Calculated properties

monoclinic C<sub>5</sub>H<sub>5</sub>Br<sub>5</sub> (P2<sub>1</sub>/c, no. 14)
functional: r2SCAN+D3(BJ)
distance from carbon to the closest atom in its first coordination shell: 1.084 angstrom
longest C–neighbour distance in the first coordination sphere: 1.091 angstrom

monoclinic C<sub>4</sub>H<sub>4</sub>FN<sub>3</sub>O (P2<sub>1</sub>/c, no. 14)
functional: HSE06+D3
distance from carbon to the closest atom in its first coordination shell: 1.080 angstrom
longest C–neighbour distance in the first coordination sphere: 1.420 angstrom

monoclinic C<sub>12</sub>H<sub>12</sub>S<sub>4</sub> (P2<sub>1</sub>/c, no. 14)
functional: r2SCAN+D3(BJ)
distance from carbon to the closest atom in its first coordination shell: 1.089 angstrom
longest C–neighbour distance in the first coordination sphere: 1.493 angstrom

monoclinic C<sub>3</sub>H<sub>5</sub>AuClN (P2<sub>1</sub>/m, no. 11)
functional: HSE06+D3
distance from carbon to the closest atom in its first coordination shell: 1.089 angstrom
longest C–neighbour distance in the first coordination sphere: 1.154 angstrom